Computed values

FePd2Au2 (space group I4/mmm, #139)
functional: r2SCAN meta-GGA
unscreened plasma energy of free electrons: 5.24 eV
least unscreened plasma energy over polarisations: 5.09 eV
plasmonic quality −ε1/ε2 at 633 nm: 0.69
sunlight absorbed by an opaque piece: 31 %
daylight through a 10 nm film: 27 %
width of hyperbolic range: 0.00 eV

Ba4Pt2Au (space group I-42d, #122)
functional: r2SCAN meta-GGA
unscreened plasma energy of free electrons: 2.63 eV
least unscreened plasma energy over polarisations: 2.57 eV
lowest plasmon: 2.27 eV
width of clear window above plasmon: 0.00 eV
plasmonic quality −ε1/ε2 at 633 nm: 0.82
sunlight absorbed by an opaque piece: 51 %

MgAgSb (space group F-43m)
functional: r2SCAN+rVV10
unscreened plasma energy of free electrons: 2.49 eV
lowest plasmon: 0.55 eV
width of clear window above plasmon: 0.03 eV
sunlight absorbed by an opaque piece: 58 %
daylight through a 10 nm film: 28 %
mean interband ε2 from 800 to 2500 nm: 5.7

HfSnAs2 (space group P-6m2)
functional: r2SCAN meta-GGA
unscreened plasma energy of free electrons: 2.64 eV
least unscreened plasma energy over polarisations: 1.04 eV
lowest plasmon: 17.31 eV
sunlight absorbed by an opaque piece: 48 %
daylight through a 10 nm film: 18 %
width of hyperbolic range: 0.18 eV